We ran DFT-HSE06 on Bi_Si in sinoite (Si₂N₂O) (net spin moment: 1 μB for charge 0, 0 μB for charge -1) and found that its (0/1−) charge transition level above the VBM is 2.48 eV and its (0/1−) charge transition level below the CBM is 4.11 eV.
We ran DD-PBE0 on HSE06 geometries on the Ge_Si-Naᵢ complex in low quartz (SiO₂) (charge 0, spin 1/2, about C1 symmetry, nucleus: O with 1 Si at 1.60 Å, 1 Ge at 1.85 Å and 1 Na at 2.19 Å, 1.85 Å from the atom with the most spin) (remark: this charge is never the stable one) and found that its a_iso(¹⁷O) is -30.4 MHz, its ¹⁷O dipolar hyperfine coupling T (A∥ = a_iso + 2T) is -4.69 MHz, its eQV_zz/h at the ¹⁷O nucleus is -6.12 MHz and its spin-up minus spin-down electron count in the atom's Voronoi cell is 0.028 electrons.
We ran rev-vdW-DF2 on inward diffusion of O at the Si-terminated NbSi2(10-12) surface (the most weakly bound atom of an adsorbed layer of 9.8 O atoms/nm² (10 per cell), with the others left on the surface, from its most stable site up to 2.15 Å deep to that 2.15 to 4.3 Å deep) (remark: not checked against measurements; the layer reconstructs the surface, and other reconstructions may be lower; metastable, as a structure with another adatom moved lies lower; not the effective barrier, as the route passes a lower minimum that would trap the atom) and found that its transition-state energy relative to the initial state, excluding zero-point energy is 3.19 eV.
When cleavage of hydrogen from surface-bound CH₃CCH, with CH₃CC and H both staying adsorbed, on NiAl(100) terminated by aluminum is calculated with harmonic transition-state theory on RPBE//rev-vdW-DF2, the log10 of the forward rate constant in s⁻¹ at 200 °C is -0.5, the log10 of the forward rate constant in s⁻¹ at 300 °C is 1.9, the log10 of the forward rate constant in s⁻¹ at 400 °C is 3.6, the log10 of the backward rate constant in site⁻¹ s⁻¹ at 300 °C and unit coverages is 5.1 and the log10 of the probability of reaction per surface impingement from the gas at 300 °C is 0.0.
When Oᵢ in GaN (q = -2, C3v) is calculated with RPBE at r2SCAN's lattice, the average O–Ga bond length over 3 bonds to the defect O is 1.923 Å.
When Ni at the Σ17 symmetric tilt GB in fcc Cu with boundary plane (410) and tilt axis [001] (replacing Cu, 1.26 solute atoms per nm²) is calculated with PBEsol + Landauer transport (remark: the same calculation in r2SCAN missed its lab check on pure metals' clean boundaries; the solute hardly binds there; the solute's site lies off the boundary plane; may not be converged), the increase in resistance-area product over the clean boundary is 0.019 fΩ m², the specific resistance (resistance × area) is 0.147 fΩ m², the electron reflection coefficient R (mean) is 14.3 % and the Landauer conductance divided by cross-sectional area is 0.9757 ×10¹⁵ S/m².
When the Ga_In-Zn_In complex in bixbyite In₂O₃ (charge 0, spin 1/2, on the In site with 6 O at a mean 2.18 Å and the In site with 6 O at a mean 2.19 Å, about C1 symmetry, nucleus: Zn with 5 O at 2.00 to 2.30 Å, part of the defect, 2.66 Å from the atom with the most spin) is calculated with r2SCAN on HSE06 geometries (remark: a lower, rearranged state exists), the ⁶⁷Zn electric quadrupole coupling e²qQ/h is -17.4 MHz and the spin-up minus spin-down electron count in the atom's Voronoi cell is 0.009 electrons.
When ordered Rh-for-W substitution (1 per 16 W sites) in W [Im3̄m, No. 229] (charge-neutral W₁₅Rh cell with Pm-3m symmetry, uniaxial tensile loading along [100], all other stress components relaxed to zero) is calculated with DFT-r2SCAN, the true stress σ at a tensile strain of 13.9% is 26.0 GPa, the true stress σ at a tensile strain of 15% is 25.8 GPa, the true stress σ at a tensile strain of 16.2% is 25.0 GPa and the true stress σ at a tensile strain of 17.5% is 23.3 GPa.
We ran r2SCAN on r2SCAN+rVV10 geometries on intact adsorbed SiH4 on bare monoclinic ZrO2(-111) (coverage 0.75 per nm²) (remark: at best metastable, as a reacted form is lower) and found that its change in the vacuum energy level from the adsorbate-free to the adsorbate-covered surface is 0.33 eV.
We ran DFT-HSE06 on Pdᵢ in alpha-As₂Te₃ [C2/m, No. 12] and found that its r_min(Pd–As), charge state q = +2 is 2.47 Å, its r_min(Pd–As), charge state q = +1 is 2.49 Å and its r_min(Pd–As), charge state q = 0 is 2.49 Å.
When oxygen-deficient layered hexagonal ZnO (no buckling allowed) with Na at a cation fraction of 4.17% compensated by vacancies at 2.08% of the oxygen positions (zero pressure, one Zn₄₆Na₂O₄₇ SQS) is calculated with r2SCAN+rVV10 (remark: not checked against measurements), the cell parameter a is 3.432 Å and the c lattice parameter is 4.428 Å.
When an O atom (bonded to 4 In; 2.75 Å from the defect) at interstitial H (charge -1; as H on metal; nearest metals In at 1.8 Å, In at 1.9 Å, In at 2.9 Å, In at 3.2 Å and In at 3.3 Å) in In-Ga-O in the amorphous phase (In:Ga at. ratio 3:1) is calculated with DFT-r2SCAN (remark: not checked against measurements; a learned potential made the glass; usually not the lowest form at this charge; without the cell's charged background, about 0.2 eV higher per unit of positive charge; with the core hole its sign may differ), the initial-state O 1s core-level binding energy shift relative to the O average in the defect-free film is 0.07 eV and the O 1s BE shift (initial state only, same atom, defective minus pristine) is -0.29 eV.
When the reaction of [Ba(C₂H₇O₇P₂)(H₂O)₆]⁺ with H₂O in water to give [Ba(C₂H₆O₇P₂)(H₂O)₇] and H⁺ (ligand, in any protonation state: 1-hydroxyethane-1,1-diphosphonate) is calculated with ωB97M-V/C-PCM//B3LYP-D4 with no outer waters and a literature proton hydration energy (remark: the same calculation in ωB97M-V/SMD missed its lab check), the negative base-10 logarithm of the acid dissociation constant at 25 °C is 2.3.
When an O vacancy near the interface of amorphous ZrO2 on amorphous Al2O3 (2.0 Å into the amorphous ZrO2 from interface 1, at a site bonded to 3 Zr) is calculated with DFT-HSE06 (remark: one site in one model; a metastable level; the glass itself may hold the carrier; the defect moves or rebonds away from this site; a nearby site is lower; a lower state of another sort isn't counted; not converged with the cell's size; a lower structure may be missing; this method missed its lab check; includes rebonding), the E − EV of amorphous ZrO₂ for the vertical +2 → +1 transition is 5.01 eV, the E − EV of amorphous ZrO₂ for the vertical +1 → +2 transition is 2.50 eV and the configuration coordinate displacement ΔQ for the +2/+1 transition is 15.7 amu^½ Å.
When the reaction NH3(g) → NH2* + H* (dissociative adsorption; NH2 goes to the B atom and H to the N atom) at two bonded surface atoms (bare B and bare N) on bare GaN(101̄0) (surface supercell of 1.32 nm²) is calculated with transition-state theory on r2SCAN+rVV10 (remark: this method missed its lab check on barriers; a higher saddle may lie on the way), the log₁₀ of the rate of crossing the barrier from the gas, per free site, in s⁻¹, at p = 1 Torr and T = 700 °C is 2.1, the log₁₀ of the rate of crossing the barrier from the gas, per free site, in s⁻¹, at p = 1 Torr and T = 900 °C is 2.2 and the log₁₀ of the rate of crossing the barrier from the gas, per free site, in s⁻¹, at p = 1 Torr and T = 1100 °C is 2.3.
We ran r2SCAN on r2SCAN+rVV10 geometries on a C atom (in a molecule with no bond to the surface; bonded to 2 H, O and C) of intact adsorbed SiMe3(OEt) on hydroxylated α-Al2O3(0001), with 15.3 bridging OH per nm² (coverage 0.73 per nm²) and found that its Bader charge on C in the ground state is 0.52 e, its Bader charge of C with the core hole (hole charge included) is -0.57 e and its ΔN_Bader of the adsorbate (core-hole state minus ground state, overestimates charge transfer) is 0.07.
We ran DFT-HSE06 on the Al_Zr-Ti_Hf complex in HfZrO₄ [Pc, No. 7] (chemically ordered alloy, most stable configuration at every charge state) (remark: the supercell may bias an open shell's anisotropy; a doubtful electronic state; not checked against measurements) and found that its shift of the defect formation energy on +1.5% hydrostatic volume change, q = -2, Fermi level pinned at the valence band maximum is 1 meV, its formation enthalpy change of the defect in charge state -2 with -2% equibiaxial strain in the (001) plane, Fermi energy at the valence-band edge is -221 meV, its formation enthalpy change of the defect in charge state -2 with +2% equibiaxial strain in the (001) plane, Fermi energy at the valence-band edge is -56 meV, its ΔE^f (q = -2, EF = Ev, σ ∥ [100], ε = -1%) is 0 meV and its ΔE^f (q = -2, EF = Ev, σ ∥ [100], ε = +1%) is -30 meV.
When Mo on Sn's site in rutile SnO2 [P42/mnm] (net spin 1 μB at charge +1 and 2 μB at charge 0) is calculated with HISS (remark: such barriers missed their lab check, and real ones can be far lower), the Eb,n (classical, CC diagram, q = +1 before capture) is 0.01 eV, the Marcus barrier for electron capture in charge state +1 is 0.01 eV, the classical hole capture barrier at charge 0 from the configuration coordinate diagram is 1.09 eV and the ΔEb for h⁺ capture (Marcus), initial charge state 0 is 1.07 eV.
We ran r2SCAN+rVV10//rev-vdW-DF2 on the reaction Ru(acac)2(CO)₂* → Ru(CH₃C(O)CHC(CH₂)O)(acac)(CO)₂* + H* on Ru(0001) precovered with 7.5 O per nm² (1.59 nm² cell, acac: acetylacetonate) (remark: the same calculation in rev-vdW-DF2 missed its lab check on clean surfaces' barriers) and found that its activation barrier relative to the adsorbed reactant is 0.11 eV and its difference in gas-referenced transition-state energy between the covered and clean surfaces (covered − clean) is 1.08 eV.
We ran HSE06 (partly with r2SCAN force constants) + T-matrix and Boltzmann transport on Feᵢ in c-BN (q = -1, 1 unpaired spin, defect density 1e20 cm⁻³, without phonon-carrier scattering) (remark: the same calculation in r2SCAN missed its lab check on dopants that give free carriers; the defect's scattering is probably a little low; leaves out scattering by the defect's spin or reorientation; may not be converged in the phonon mesh; from a small supercell, whose images affect the defect strongly) and found that its drop in κ_lat at T = 300 K is 73 % and its 300 K thermal resistivity rise due to defects is 3.0 m K/kW.
When one H_N substitutional defect in the outermost atomic plane of the ε-TaN(101̄1) surface with N termination (H at the side of the vacancy, vacancy formation included) is calculated with RPBE on rescaled rev-vdW-DF2 geometries (remark: the same calculation in rev-vdW-DF2 missed its lab check on pure metals), the substitution energy (H taken from gaseous ½ H2, N returned to gaseous NH3 minus 3/2 H2) is 1.20 eV and the segregation energy relative to the equivalent site 4.8 Å below the surface (negative if this site is favored) is -1.25 eV.
When Se_O in B-Nb₂O₅ (8f Wyckoff site, 2 Nb neighbours, mean distance 1.94 Å) is calculated with DFT-r2SCAN, the r_min(Se–O), charge state q = +6 is 1.65 Å, the off-center distance of the Se dopant, charge state +6 is 1.50 Å, the r_min(Se–O), charge state q = +5 is 1.68 Å, the off-center distance of the Se dopant, charge state +5 is 1.47 Å, the r_min(Se–O), charge state q = +4 is 1.74 Å and the off-center distance of the Se dopant, charge state +4 is 1.37 Å.
When an H atom (neighbours Ga at 1.58 Å (which has 3 O), Zn at 2.12 Å (3 O); nearest O at 2.56 and 2.56 Å) at an O vacancy holding one H (charge +1; as H on metal; the missing O was bonded to 1 Ga and 3 Zn; nearest metals Ga at 1.7 Å, Zn at 2.2 Å, Zn at 2.3 Å, Zn at 2.6 Å and Zn at 3.4 Å) in Ga-Zn-O in the amorphous phase (Ga:Zn at. ratio 1:2) is calculated with DFT-r2SCAN (remark: such values missed their lab check, which had only other elements; a learned potential made the glass), the ²H C_Q is 0.070 MHz and the EFG asymmetry parameter η is 0.14.
We ran r2SCAN+rVV10 on Bi_Mg in tetragonal MgZnSe₂ [P4̄m2, No. 115] (ordered alloy) (remark: this charge state isn't settled) and found that its bismuth Bader net charge at a total defect charge of +2 is 1.11 e.